DFT results

compound	space group	case	method	remark	result
Si0.5Ge0.5(100), with OH on each dimer's Si and H on its Ge, on alternate sides of the row, after replacing 1.6 OH per nm² by Cl	-	1.23 nm² cell	r2SCAN+rVV10	one random arrangement of the alloy	number of broken back bonds in the cell 0.0
the reaction Ti(CH3)Cl3* + H* → Ti(CH3)Cl2* + HCl* on Si-terminated C54-TiSi2(111)	-	-	harmonic transition-state theory on r2SCAN+rVV10//rev-vdW-DF2	the same calculation in rev-vdW-DF2 missed its lab check on barriers; a pose that displaces a surface atom is lower	log10 of the backward rate constant in s⁻¹ (300 °C, per site at unit coverages) 10.4
pair of neutral Xe and Tl atoms in vacuum	-	lowest electronic state found, relative to the separate atoms	scalar-relativistic MP2	not checked against measurements; less sure, as one determinant describes the pair poorly	interaction energy (0.8 Å apart) 955.0 eV
formation of solid Rh and gaseous 4 CO2 + 9/2 O2 + 1/2 H2O from gas-phase RhH(CO)4 + 9/2 O3	-	-	RPBE//rev-vdW-DF2	this method missed its lab check, putting depositions too far uphill	electronic reaction energy -17.88 eV; reaction free energy with each gas at 1 bar (200 °C) -19.59 eV; reaction free energy with each gas at 1 bar (300 °C) -19.99 eV; reaction free energy with each gas at 1 bar (400 °C) -20.37 eV
Si(111)(2×2) + 1.3 H/nm², adsorbed on the bare adatom–rest-atom surface	-	removal of one surface atom as SiH(g), 1.53 nm² cell	RPBE//r2SCAN+rVV10	not checked against measurements; an upper bound	removal energy (at the easiest site found, with any ligands taken from the surface) 5.55 eV
reaction RuCl4(g) + Si2H6(g) → Ru(s) + 2 SiCl2(g) + 3 H2(g)	-	-	optB88-vdW//rev-vdW-DF2	this method missed its lab check, putting depositions too far uphill	electronic reaction energy -2.27 eV; reaction free energy with each gas at 1 bar (200 °C) -4.19 eV; reaction free energy with each gas at 1 bar (300 °C) -4.55 eV; reaction free energy with each gas at 1 bar (400 °C) -4.91 eV
Al5Ni2Zr	I4/mmm	-	RPBE + Boltzmann transport	the same calculation in r2SCAN missed its lab check	electron mean free path at 295 K, as ρλ over the phonon-limited resistivity (along a) 11.3 nm; electron mean free path at 295 K, as ρλ over the phonon-limited resistivity (along c) 12.4 nm; current-weighted electron mean free path at 295 K (along a) 12.9 nm; current-weighted electron mean free path at 295 K (along c) 13.4 nm
In-Ga-Zn oxide (amorphous, 1:3:6 metal atomic ratio)	-	Zn atom (bonded to 4 O; 3.77 Å from the defect) at an O vacancy holding two H (charge 0; as two H on metals; the missing O was bonded to 1 Ga and 3 Zn; nearest metals Ga at 1.9 Å, Zn at 2.0 Å, Zn at 2.0 Å, Zn at 2.3 Å and Ga at 3.4 Å)	LAK on r2SCAN geometries	such values missed their lab check; a learned potential made the glass	quadrupole coupling C_Q of ⁶⁷Zn 10.2 MHz